Simulation summary

compound & space group & system & method & result \\
\hline
Na4AsBr & #139 & -3% equibiaxial strain in (001), other strain components zero & DFT-PBE & energy relative to the unstrained structure 9.102 meV per atom; average in-plane stress (tensile positive) -1.502 GPa \\
18R-ZnS & R3m & +1% uniaxial strain along [0001], other dimensions held & PET-MAD-S 1.6 (machine-learned potential) & energy relative to the unstrained structure 0.864 meV per atom; uniaxial stress (+ tensile, − compressive) 1.395 GPa \\
RbAuC$_2$N$_2$ & R$\bar{3}$ & -1.6% (0001) biaxial strain & revPBE & energy relative to the unstrained structure 0.403 meV per atom; average in-plane stress (tensile positive) -0.146 GPa \\
In$_2$GaAlO$_6$ & R3 & -0.8% (0001) biaxial strain & DFT-PBE & energy relative to the unstrained structure 1.877 meV per atom; average in-plane stress (tensile positive) -3.104 GPa \\
14H-SiC & P3m1 & +1.6% uniaxial strain along [1-100] & EDIP (force field) & energy relative to the unstrained structure 3.112 meV per atom; uniaxial stress (+ tensile, − compressive) 5.979 GPa \\
Sc2Ti2O7 & C2/m & -0.75% uniaxial strain along [100] & MACE-MPA-0 (machine-learned potential) & energy relative to the unstrained structure 0.459 meV per atom; uniaxial stress (+ tensile, − compressive) -1.450 GPa \\
low cristobalite (SiO$_2$) & - & under +2.25% shear between [001] and [100] & Vashishta (force field) & energy relative to the unstrained structure 0.667 meV per atom; shear stress 0.698 GPa \\
ordered AlP$_{0.5}$As$_{0.5}$ & R3m & -1.2% (0001) biaxial strain & DFT (LDA) & energy relative to the unstrained structure 3.497 meV per atom; average in-plane stress (tensile positive) -2.226 GPa \\
1T-SnSe2 & P-3m1 & +1.5% uniaxial strain along [11-20] & PBE+D3(BJ) & energy relative to the unstrained structure 1.512 meV per atom; uniaxial stress (+ tensile, − compressive) 1.248 GPa \\
Mg3ZnO4 & P-43m & -0.5% biaxial strain in the (001) plane & PBE+D3(BJ) & energy relative to the unstrained structure 0.177 meV per atom; average in-plane stress (tensile positive) -0.473 GPa \\
Zn$_5$S$_2$Se$_2$Te & I$\bar{4}$m2 & +1% axial strain in the [001] direction & DFT (LDA) & energy relative to the unstrained structure 0.359 meV per atom; uniaxial stress (+ tensile, − compressive) 0.543 GPa \\
HfCo$_4$Al$_8$ & I4/mmm & +4.5% (110) biaxial strain & MACE-MPA-0 (machine-learned potential) & energy relative to the unstrained structure 44.67 meV per atom; average in-plane stress (tensile positive) 10.68 GPa \\